First-principles data

Compound	Case	Method	Remark	Isotropic ¹⁷O hyperfine coupling [MHz]	Principal ¹⁷O hyperfine value (smallest in size) [MHz]	Principal ¹⁷O hyperfine value (middle in size) [MHz]	Principal ¹⁷O hyperfine value (largest in size) [MHz]
a-In–Ga–Zn–O with cation ratio In:Ga:Zn = 1:4:1	O atom (neighbours Zn at 1.98 Å (which has 4 O), In at 2.08 Å (5 O), In at 2.14 Å (6 O); 3.71 Å from the defect) at an O vacancy holding one H (charge 0; as H on metal; the missing O was bonded to 3 Ga; nearest metals Ga at 1.8 Å, Ga at 2.0 Å, Ga at 2.3 Å, In at 2.9 Å and Zn at 3.1 Å)	HSE06 on r2SCAN geometries	not checked against measurements; a learned potential made the glass; the structure isn't a minimum in HSE06; this form is never the stable one in HSE06	-59.9	-45.5	-45.7	-88.5
a-In–Ga–Zn–O with cation ratio In:Ga:Zn = 4:2:3	O atom (neighbours Zn at 2.04 Å (which has 4 O), In at 2.17 Å (5 O), In at 2.24 Å (5 O), In at 2.26 Å (5 O); 2.33 Å from the defect) at interstitial H (charge 0; as H on metal; nearest metals In at 2.0 Å, In at 2.2 Å, Ga at 2.3 Å, In at 2.5 Å and In at 3.3 Å)	DFT-r2SCAN	a learned potential made the glass; this form is never the stable one in HSE06	-30.5	-12.8	-13.1	-65.6